DFT results

As measured, bulk ZnO (hexagonal, P63mc) has a band gap of 3.35 eV. The (101̄0) face of zincite (ZnO) (film 5.7 angstroms in thickness) was studied in HSE06@PBE, where its computed smallest direct gap equals 2.966 eV.